First-principles data

According to HSE06, the (110) face of NbVMo2 intermetallic in Fm-3m (t_film = 4.4 Å) has a computed band gap of 0.00 eV.
According to HSE06+D3(BJ), TaMo4Se10 in P1 has a computed band gap of 0.00 eV.
At the HSE06 level, the (100) face of scandium zirconium titanium phosphide (ScZrTi2P2) in I4mm (t_film = 7.3 Å) shows a computed band gap of 0.00 eV.
At the HSE12 level, W3Au intermetallic in Pm-3n shows a computed band gap of 0.00 eV.
According to RS-DDH, Cu2 O2 Sc1 Se1 Te1 Y1 in Imm2 has a computed band gap of 1.51 eV.
At the EV93 level, the (111) face of EuTl3 intermetallic in Pm-3m (t_film = 8.2 Å) shows a computed band gap of 0.00 eV.
According to HSE06, the (100) face of sodium magnesium aluminum sulfide (NaMg2AlS4) in I-42m (t_film = 15.0 Å) has a computed band gap of 3.12 eV.
According to r2SCAN, the (101) face of Au8Al intermetallic in I4/mmm (t_film = 3.6 Å) has a computed band gap of 0.00 eV.
According to HSE06, KPtO6I in P312 has a computed band gap of 4.00 eV.
At the LDA level, a (100)-oriented ordered Ge0.25Si0.75 surface in P-4m2 (5.8 Å thick hydrogen-passivated film) shows a computed band gap of 1.45 eV.
At the PBEsol level, ordered Mg0.5Zn0.25Cd0.25Te in I-4 shows a computed band gap of 1.62 eV.
According to r2SCAN, a 2D slab of tantalum tungsten sulfide (Ta2W3S10) in Cm (2-layer slab) has a computed band gap of 0.00 eV.